Computed values

We ran HSE06 on a single N-for-O substitution in a low-density model of amorphous InGaZnO4 at 5.24 g/cm³ (O site, d(O–Zn) = 2.02, 2.04 Å and d(O–In) = 2.22, 2.23 Å in the pristine structure) (remark: a learned potential made the glass; not checked against measurements, and a related check on crystals missed; one site in one model) and found that its energy of reaction of ½N2 with the oxygen vacancy of charge 0 to give a filled site of charge -1 (Fermi level at the bottom of the conduction band, negative if energetically favourable) is -0.29 eV and its energy of reaction of ½N2 with the oxygen vacancy of charge +2 to give a filled site of charge -1 (Fermi level at the bottom of the conduction band, negative if energetically favourable) is -0.48 eV.
We ran HSE06 ΔSCF on r²SCAN+rVV10 geometries on a Cl atom (bonded to Si of the surface) of reacted Cl2 (split into CH3Cl (with CH3 from the slab, with no bond to the surface) and Cl (on Si)) on α-cristobalite SiO2(101) with a surface Si–CH3 density of 4.9 nm⁻² (θ = 0.61 nm⁻²) (remark: its lab check passed, but had no case like this; other products may be lower) and found that its Cl 2p3/2 BE (vs. E_vac of the adsorbate-free surface, one-point calibration to experiment) is 204.90 eV.
We ran r²SCAN ΔSCF on r²SCAN+rVV10 geometries on a Si atom (in H3NSi3; bonded to H and N, and to 3 Ru of the surface) of reacted trisilylamine (split into H6NSi3 (on Ru) and 3 × H (on Ru)) on uncovered (0001) face of ruthenium (θ = 0.99 nm⁻²) (remark: not checked against measurements; other products may be lower) and found that its Si 2p3/2 core-level shift (CLS) referenced to Si coordinated by 3 H and N in gas-phase SiH3(NSi2H6), aligned to the vacuum level by adding the adsorbate-free surface's work function is -2.12 eV, its initial-state part of the Si 2p3/2 shift (relative to Si bonded to 3 H and N in gaseous SiH3(NSi2H6), after adding the adsorbate-free surface's work function) is 1.09 eV and its final-state (screening) part of the Si 2p3/2 shift (relative to Si bonded to 3 H and N in gaseous SiH3(NSi2H6), after adding the adsorbate-free surface's work function) is -3.21 eV.
When the reaction C6H11* + H2 → C6H12 + H* at a full inhibitor layer of 3-hexyne (bound by hexyne + H* → C6H11*; 2.5 per nm²) on amorphous HfO2 with 6.7 OH per nm² (1.19 nm² cell) is calculated with ωB97M-V//r²SCAN+rVV10 (remark: r2SCAN+rVV10 missed its lab check on layers' densities and losses; one patch of a glass that a learned potential made), the reaction energy from the separated reactants to the separated products is -0.24 eV.